Calculated properties

H-adsorbed cubic TaN(100) (θ = 15.6 H/nm², initially adsorbate-free surface) (0.77 nm² supercell) was studied in r²SCAN+rVV10 (remark: a rebuilt layer, which a real surface needn't reach; r2SCAN+rVV10's magnetism here may be an artefact; the slab may be too thin; the starting surface has a lower form), where its mean Bader charge (added H bonded to 2 Ta) equals -0.48 e and its mean H-Ta bond length (added H bonded to 2 Ta) equals 1.936 Å. initially bare 4H-SiC(11-20) after adsorption of 22.4 O per nm² (1.07 nm² supercell) was studied in r²SCAN+rVV10 (remark: a lower structure may exist; a rebuilt layer, which a real surface needn't reach), where its mean Bader charge (added O bonded to 2 Si) equals -1.66 e and its mean O-Si bond length (added O bonded to 2 Si) equals 1.644 Å. HBr/GaAs(110) (2.2 molecules nm⁻² adsorbed on the clean surface) (1.35 nm² supercell) was studied in r²SCAN+rVV10, where its mean Bader charge (added H bonded to 1 As) equals -0.16 e and its mean H-As bond length (added H bonded to 1 As) equals 1.505 Å. fluorinated m-ZrO2(001) (7.5 bridging F nm⁻²) after exchange of 1.9 O nm⁻² for 2 F apiece (1.07 nm² supercell) was studied in r²SCAN+rVV10 (remark: a rebuilt layer, which a real surface needn't reach), where its mean Bader charge (added F bonded to 1 Zr) equals -0.67 e and its mean F-Zr bond length (added F bonded to 1 Zr) equals 1.901 Å.